DFT results

Compound & Symmetry & System & Theory & Remark & Result \\
\hline
(100) BiCuSF$_2$ surface & Cmcm & 5.8 Å thick film & DFT (PBEsol) & - & specific surface energy 0.5 J/m^2 \\
Pb$_2$SrBr$_6$ & C2/m & - & rVV10 & - & lattice parameter along the a axis 7.815 Å; unit-cell edge length b 4.512 Å; length of lattice vector c 18.40 Å; mass per unit volume 5.075 g/cm³; mean nearest-neighbor separation 3.080 Å; average bond length from Br to its 3 closest atoms 3.081 Å \\
(110) Ir$_3$Se$_2$Te$_4$ surface & C2/m & 7.7 Å thick film & r2SCAN meta-GGA & - & calculated energy band gap 0.0 eV \\
(101) Y$_3$Mg$_2$ surface & P4/mmm & 10.9 Å thick film & BEEF-vdW & - & workfunction 3.3 eV \\
Ta$_5$CN$_4$ & P-6m2 & - & OFR2 & - & D(E) averaged from about 0.4 eV below to about 0.4 eV above E$_F$ 0.318 states/eV per atom \\
CoCu3Al4 & P4/mmm & (110) surface, 4.1 Å film & WC & - & magnetization M 0.1 μ_B/atom \\
(100) InSrN surface & P4/nmm & 9.6 Å thick film & HSE06 hybrid DFT & - & calculated energy band gap 0.0 eV \\
(010) Al$_2$Ni$_2$CoTi surface & Cmmm & 12.4 Å thick film & r2SCAN meta-GGA & - & specific surface energy 1.5 J/m^2 \\
(0001) Zr$_3$Y surface & P6$_3$/mmc & 5.2 Å thick film & r2SCAN meta-GGA & - & workfunction 3.5 eV \\
(110) InAu$_4$Ca$_5$ surface & P4/mmm & 10.1 Å thick film & DFT (PBEsol) & - & mean nearest-neighbor separation 2.995 Å; vertical distance between the film's topmost and bottommost nuclei 7.981 Å; shortest interatomic distance 2.913 Å \\
Al$_6$Zn$_2$Sr & P4/mmm & neutral Zn-site vacancy (VZn), supercell size: 36 atoms, reference: pure elements & SevenNet-0 (machine-learned potential) & - & formation energy 0.6 eV \\
K2Pd2CoS4 & Fmmm & (110) surface, 10.5 Å film & HISS & - & max. atomic spin moment m$_s$ 2.054 μB \\
(110) Al$_2$AsBi surface & I-42d & 6.4 Å thick film & TPSS & doubtful: it includes the strain energy of another functional's geometry & specific surface energy 0.6 J/m^2 \\
TlAsF6 & R-3 & (11-20) surface, 11.3 Å film & r2SCAN meta-GGA & - & E$_{vac}$ − E$_{VBM}$ 9.1 eV \\
Ti6CN3 & P21/m & (100) surface, 8.0 Å film & r2SCAN meta-GGA & - & specific surface energy 2.6 J/m^2 \\
In$_3$MoZr$_4$ & P4/mmm & neutral Mo-on-Zr antisite (MoZr) (12-fold site), 32-atom supercell & OFR2 & - & D(E) averaged from about 0.4 eV below to about 0.4 eV above E$_F$ 0.677 states/eV per atom \\
Ni$_2$Co$_3$CuS$_8$ & R3m & neutral Cu-on-Ni antisite (CuNi) (6-fold site), supercell size: 28 atoms, reference: pure elements & PET-OMat-S (machine-learned potential) & - & formation energy 1.1 eV \\
Ru$_4$MnV$_5$ & P4/mmm & - & r2SCAN meta-GGA & - & lattice parameter along the a axis 2.954 Å; length of lattice vector c 14.88 Å; mass per unit volume 9.131 g/cm³; mean nearest-neighbor separation 2.545 Å; shortest interatomic distance 2.488 Å \\
CrGaSe3 & P-1 & - & r2SCAN meta-GGA & - & max. atomic spin moment m$_s$ 3.046 μB \\
(010) BeCs$_2$O$_2$ surface & C2/m & 8.8 Å thick film & SG4 & - & calculated energy band gap 1.8 eV \\
ZrScMg & - & (100)-oriented film, around 8 angstroms thick, outermost magnesium swapped out for cadmium & DFT (PBEsol) & - & mean nearest-neighbor separation 3.018 Å; height difference Δz between the highest and lowest atoms 6.368 Å; d$_{NN}$ between a substituted site and the rest of the film 3.081 Å \\
K$_2$TeCl$_4$I$_2$ & I4/mmm & - & DFT (PBEsol) & - & median of the optical transition energies 4.459 eV \\
(11-20) BiAlS$_2$ surface & R-3m & 5.2 Å thick film & HISS & - & electron affinity 5.1 eV \\
ZrVO4F & C2/m & - & HSE06 hybrid DFT & - & calculated maximum gap around the Fermi energy 4.274 eV; calculated E$_{LUMO}$ − E$_{HOMO}$ 4.274 eV \\
(010) Al$_2$Ga$_2$InP$_5$ surface & Cm & 5.9 Å thick film & DFT (PBEsol) & - & specific surface energy 0.9 J/m^2 \\
TaWMo14 & P4/mmm & Hf substituting for Mo (site 3 of 5), 1 in 28 & r2SCAN+SOC & - & D(E) averaged from about 0.4 eV below to about 0.4 eV above E$_F$ 0.485 states/eV per atom \\
W$_3$Ti$_2$N$_5$ & P-6m2 & neutral N-site vacancy (VN) (site 3 of 3), 40-atom supercell & r2SCAN meta-GGA & - & D(E) averaged from about 0.4 eV below to about 0.4 eV above E$_F$ 0.329 states/eV per atom \\
Mo$_4$NbTi & Cmmm & - & r2SCAN+SOC & - & D(E) averaged from about 0.2 eV below to about 0.2 eV above E$_F$ 0.564 states/eV per atom \\
Mg2HfGa5 & I4/mmm & - & DFT (PBEsol) & - & D(E) averaged from about 0.2 eV below to about 0.2 eV above E$_F$ 0.341 states/eV per atom; Hill-averaged shear modulus G$_H$ 33.63 GPa; isotropic Young's modulus in the Voigt–Reuss–Hill (VRH) scheme 88.22 GPa; elastic stiffness c11 131.4 GPa; elastic stiffness c12 47.07 GPa; elastic stiffness c13 53.81 GPa \\
Sr9In3O2 & P-3m1 & neutral In interstitial, 28-atom cell, from the pure elements & rev-vdW-DF2 & - & formation energy 2.3 eV \\
Al$_7$Ti$_4$Ge & C2 & dopants on mutually distant sites & vdW-DF3-opt1 & - & D(E) averaged from about 0.4 eV below to about 0.4 eV above E$_F$ 0.503 states/eV per atom \\
PbO & P6$_3$mc & 2D form, 1-layer-thick film & rVV10 & - & formation energy per atom -1.1 eV/atom \\